the reactant complex of the gas-phase reaction Al(CH3CH(CH3)O)(CH3)2 + SiCl(OSiH3)3 → Al(CH3CH(CH3)O)(CH3)Cl + Si(CH3)(OSiH3)3 (singlet; second reactant: a molecular model of a chloride; surface modeled: silica) was studied in ωB97X-D3(BJ), where its r_Si–C (bond formed during the reaction) equals 3.88 Å and its Mayer bond order of the Si–C bond formed in the reaction equals 0.00. Within B3LYP-D4/C-PCM, the third transition state in the aqueous cleavage of the Si-C bond of SiF3-CF3 (a cluster model of a low-k film, as made or after a plasma) by F⁻ (3 further explicit waters, etchant at 1 mol/L, associative path; at this point: Si-C breaks and H transfer) is found to have a Si–C(leaving group) distance of 2.836 Å and an unsigned wavenumber of the imaginary mode of 303 1/cm. Within ωB97X-V, the transition state of the gas-phase ligand exchange Co(CH2CHCH2)(CO)3 + SiCl4 → CoCl(CO)3 + SiCl3CH2CHCH2 (singlet path, step 2 of 2) is found to have a r_Si–C (bond formed during the reaction) of 2.01 Å and a Mayer bond order of the Si–C bond formed in the reaction of 0.79. Within B3LYP-D4/C-PCM, the first transition state in the aqueous cleavage of the Si-C bond of SiF3-CH2OH (a cluster model of a low-k film, as made or after a plasma) by water (3 further explicit waters, in pure water, associative path; at this point: Si-O forms and H transfer) is found to have a Si–C(leaving group) distance of 1.874 Å, an unsigned wavenumber of the imaginary mode of 144 1/cm, a length of the forming Si–O bond of 2.314 Å and a ∠(incoming group···central atom–leaving group) of 176 °. the second transition state in the aqueous cleavage of the Si-C bond of SiF3-CH2OH (a cluster model of a low-k film, as made or after a plasma) by HF (3 further explicit waters, etchant at 1 mol/L, associative path; at this point: Si-O forms, Si-C breaks and 3 H transfers) was studied in B3LYP-D4/C-PCM, where its Si–C(leaving group) distance equals 2.090 Å, its unsigned wavenumber of the imaginary mode equals 1204 1/cm, its length of the forming Si–O bond equals 2.886 Å and its ∠(incoming group···central atom–leaving group) equals 62 °. Within B3LYP-D4/C-PCM, the first transition state in the aqueous cleavage of the Si-C bond of Si(OH)F2-CH2SiH3 (a cluster model of SiC or SiCO) by water (helped by NH3) (3 further explicit waters, etchant at 1 mol/L, associative path; at this point: Si-O forms and H transfer) is found to have a Si–C(leaving group) distance of 1.850 Å, an unsigned wavenumber of the imaginary mode of 103 1/cm, a length of the forming Si–O bond of 2.190 Å and a ∠(incoming group···central atom–leaving group) of 86 °. the reactant complex of the gas-phase insertion SiCl(CH3)3 + GeH2 → CH3GeH2SiCl(CH3)CH3 (singlet) was studied in ωB97X-D3(BJ), where its distance between the Si and C atoms whose bond is broken in the reaction equals 1.85 Å, its MBO of the Si–C bond that breaks in the reaction equals 1.18, its r_Si–Ge (bond formed during the reaction) equals 3.84 Å, its Mayer bond order of the Si–Ge bond formed in the reaction equals 0.03, its r_Ge–C (bond formed during the reaction) equals 3.99 Å and its Mayer bond order of the Ge–C bond formed in the reaction equals 0.00. the gas-phase formation of Si(CH2CH3)2(CH3)2 and Zn(C2H5)(CH3) from Si(CH2CH3)(CH3)3 and Zn(C2H5)2 via ligand exchange was studied in ωB97X-D3(BJ), where its new Si–C bond length in the first product equals 1.88 Å, its Mayer bond order (MBO) of the newly formed Si–C bond in the first product equals 1.07, its charge on Si in the first product from Hirshfeld population analysis equals 0.38 e, its Zn-C distance (new bond, second product) equals 1.94 Å, its Mayer bond order between the newly bonded Zn and C atoms in the second product equals 1.01 and its q_Hirshfeld(Zn) in product 2 equals 0.48 e. the intermediate in the aqueous cleavage of the Si-C bond of Si(OH)3-C6H5 (a cluster model of a low-k film, as made or after a plasma) by HF (3 further explicit waters, etchant at 1 mol/L, direct path with no adduct; at this point: with the bond whole) was studied in B3LYP-D4/C-PCM, where its Si–C(leaving group) distance equals 2.210 Å. the first transition state in the aqueous cleavage of the Si-C bond of SiF3-CH2CH2SiH3 (a cluster model of SiC or SiCO) by acid hydrolysis with H3O⁺ (3 further explicit waters, etchant at 1 mol/L, associative path; at this point: Si-O forms) was studied in B3LYP-D4/C-PCM, where its Si–C(leaving group) distance equals 1.849 Å, its unsigned wavenumber of the imaginary mode equals 120 1/cm, its length of the forming Si–O bond equals 2.216 Å and its ∠(incoming group···central atom–leaving group) equals 86 °. the gas-phase formation of SiHI2CH3 and InH(CH3)2 from SiH2I2 and In(CH3)3 via ligand exchange was studied in ωB97X-D3(BJ), where its new Si–C bond length in the first product equals 1.85 Å, its Mayer bond order (MBO) of the newly formed Si–C bond in the first product equals 1.16, its charge on Si in the first product from Hirshfeld population analysis equals 0.27 e, its In-H distance (new bond, second product) equals 1.74 Å, its Mayer bond order between the newly bonded In and H atoms in the second product equals 0.93 and its q_Hirshfeld(In) in product 2 equals 0.55 e. Within ωB97X-D3(BJ), the gas-phase reaction Ru(C2H5)Cp(CO)2 + SiH(OSiH3)3 → RuH(C2H5)(CO)2 + Si(OSiH3)3(cyclo[CHCHCHCHCH]) (second reactant: a molecular model of a hydride; surface modeled: silica) is found to have a Si-C distance (new bond, second product) of 1.87 Å, a Mayer bond order between the newly bonded Si and C atoms in the second product of 0.98 and a q(Si) (Hirshfeld, reaction site, second product) of 0.56 e. Within B3LYP-D4/C-PCM, the intermediate in the aqueous oxidation of the Si-C bond of Si(OH)F2-CH3 (a cluster model of a low-k organosilicate) by H2O2 with F⁻ (3 further explicit waters, etchant at 1 mol/L, its parts already together, multistep oxidation; at this point: adduct) is found to have a Si–C(leaving group) distance of 1.867 Å. Within ωB97X-D3(BJ), gaseous SiMe3(hfac) (name: (hexafluoroacetylacetonato)trimethylsilane) is found to have a distance between the central Si atom and a coordinating C atom of 1.859 Å, a shortest central atom–ligand distance d(Si–O) of 1.707 Å, a center-to-ligand d_max(Si–O) of 3.239 Å, a θ_min(C–Si–C) of 111 °, a largest ∠C–Si–C of 114 ° and a C-Si-O bond angle (min.) of 75 °. Within B3LYP-D4/C-PCM, the second transition state in the aqueous cleavage of the Si-C bond of SiF3-CH2Cl (a cluster model of a low-k film, as made or after a plasma) by HF2⁻ (3 further explicit waters, etchant at 1 mol/L, associative path; at this point: Si-F forms and H transfer) is found to have a Si–C(leaving group) distance of 1.899 Å, an unsigned wavenumber of the imaginary mode of 123 1/cm, a length of the forming Si–F bond of 2.333 Å and a ∠(incoming group···central atom–leaving group) of 179 °.